Compound  Space group  Case  Theory  Remark  Formation energy [eV]
WTiMo2Te8  P1  neutral Ti-on-Mo antisite defect (Ti_{Mo}) (site 1 of 2), 24 atoms per supercell, pure elements as reference  MS0  doubtful: it includes the strain energy of another functional's geometry  -0.6
K2HfPoO6  Fm-3m  neutral Hf-on-K antisite defect (Hf_{K}), 30 atoms per supercell, pure elements as reference  r²SCAN  doubtful  -2.1
LaY2AlC  P4/mmm  neutral La-site vacancy (V_{La}), 40 atoms per supercell, pure elements as reference  HSE  doubtful: it includes the strain energy of another functional's geometry  3.9
GaAl5Sb6  Pmm2  neutral Al-on-Ga antisite defect (Al_{Ga}), 48 atoms per supercell, pure elements as reference  GGA-PBEsol  -  0.0
chalcopyrite ZnGeSb2  I-42d  neutral Sb vacancy, 32-atom cell, from the pure elements  r²SCAN  -  1.8
Ga7As6Sb  Cm  neutral Sb-on-As antisite defect (Sb_{As}) (site 5 of 6), 42 atoms per supercell, pure elements as reference  HSE  doubtful: it includes the strain energy of another functional's geometry  0.6
MgLaCu  P-62m  neutral La-on-Cu antisite defect (La_{Cu}) (9-fold site), 27 atoms per supercell, pure elements as reference  r²SCAN  -  1.2
Ni3Au2CuSn6  P-3m1  neutral Cu-on-Sn antisite defect (Cu_{Sn}) (site 2 of 3), 36 atoms per supercell, pure elements as reference  HSE  doubtful: it includes the strain energy of another functional's geometry  1.3
CaZn3F8  Cm  neutral native F interstitial (F_{i}), 36 atoms per supercell, pure elements as reference  DFT-LDA  doubtful: it includes the strain energy of another functional's geometry  0.1
Ta2NbSi3C6  P3m1  neutral Nb-on-Si antisite defect (Nb_{Si}) (site 1 of 3), 36 atoms per supercell, pure elements as reference  PET-OMat-S (machine-learned potential)  -  1.0
ThIr2Ge2  P4/nmm  neutral Ir-site vacancy (V_{Ir}) (5-fold site), 40 atoms per supercell, pure elements as reference  MACE-MPA-0 (machine-learned potential)  -  1.6
InGaNAs  Pmm2  neutral Ga vacancy, 32-atom cell, from the pure elements  vdW-DF-cx  doubtful: it includes the strain energy of another functional's geometry  1.3
Ti4AgAl5  P4/mmm  neutral Ti-site vacancy (V_{Ti}) (site 2 of 2), 40 atoms per supercell, pure elements as reference  PET-OMAD-S (machine-learned potential)  -  2.0
LaZnAl  Imm2  neutral La vacancy (site 2 of 2), 24-atom cell, from the pure elements  r2SCAN+D3(BJ)-ATM  -  3.1
Sc3ZrSn2  P-4m2  neutral Zr-site vacancy (V_{Zr}), 24 atoms per supercell, pure elements as reference  MACE-MPA-0 (machine-learned potential)  -  1.1
lithium sulfate  Cmcm  neutral S-site vacancy (V_{S}), 42 atoms per supercell, pure elements as reference  r²SCAN  -  9.3
Mg14NbCu  P-6m2  neutral H at an interstitial site (H_{i}), 48 atoms per supercell, pure elements as reference  rev-vdW-DF2  doubtful: it includes the strain energy of another functional's geometry  -0.2
Hf8C3N3S2  P-3m1  neutral C-on-S antisite defect (C_{S}), 48 atoms per supercell, pure elements as reference  HSE  doubtful: it includes the strain energy of another functional's geometry  2.0
Hf2GeSb  P63/mmc  neutral Ge vacancy, 32-atom cell, from the pure elements  PET-OMat-S (machine-learned potential)  -  3.2
Mg3Zn3S2Te4  Cm  neutral Te-on-Zn antisite defect (Te_{Zn}) (site 2 of 3), 36 atoms per supercell, pure elements as reference  SevenNet-0 (machine-learned potential)  -  1.9
W8Cr  I4/mmm  neutral W-site vacancy (V_{W}) (14-fold site), W-rich case, periodic cell with 27 atoms  GGA-PBEsol  doubtful  3.5
cubic magnesium silicide  -  neutral Mg-on-Si antisite defect (Mg_{Si}), Si-rich case, periodic cell with 48 atoms  r²SCAN  -  3.6
W3Rh5  Amm2  neutral W-site vacancy (V_{W}) (site 3 of 3), Rh-rich case, periodic cell with 32 atoms  GGA-PBEsol  -  2.0
Ge5Si11  Cm  neutral Ge-site vacancy (V_{Ge}) (site 2 of 5), Ge-rich case, periodic cell with 32 atoms  AM05  doubtful: it includes the strain energy of another functional's geometry  3.3